Simulation summary

Within CCSD(T)//ωB97X-D3(BJ), the gas-phase dissociation BH2(iPr) → BH(iPr) + H (remark: not checked against measurements) is found to have a BDE(0 K) of 4.44 eV.

GaHF → GaH + F (gas phase) was studied in B2GP-PLYP-D3(BJ)//ωB97X-D3(BJ) (remark: not checked against measurements), where its BDE(0 K) equals 4.06 eV.

Within B2GP-PLYP-D3(BJ)//ωB97X-D3(BJ), the gas-phase dissociation GaH2(NEtMe) → GaH(NEtMe) + H (remark: not checked against measurements) is found to have a BDE(0 K) of 3.41 eV.

the gas-phase dissociation WO(NH2) → W(NH2) + O was studied in CCSD(T)//ωB97X-D3(BJ) (remark: not checked against measurements; a ground state's spin is unsure), where its BDE(0 K) equals 7.36 eV.

Within PBE0-D3(BJ)//ωB97X-D3(BJ), CuCl2 → CuCl + Cl (gas phase) (remark: not checked against measurements; the double hybrid and the other functionals disagree) is found to have a BDE(0 K) of 2.76 eV.

the gas-phase dissociation Mo(cod)(CO)4 → Mo(CO)4 + cod (cod: 1,5-cyclooctadiene) was studied in ωB97M-V//ωB97X-D3(BJ) (remark: not checked against measurements), where its BDE(0 K) equals 2.35 eV.

the gas-phase dissociation Cu(acac)(SMe2) → Cu(acac) + Me2S (acac: acetylacetonato) was studied in PBE0-D3(BJ)//ωB97X-D3(BJ) (remark: not checked against measurements), where its BDE(0 K) equals 1.36 eV.

the gas-phase dissociation dmap → CH2NMe2 + MeCHO (parent molecule: 1-dimethylamino-2-propoxyl radical) was studied in r²SCAN-D4//ωB97X-D3(BJ) (remark: not checked against measurements), where its BDE(0 K) equals 0.18 eV.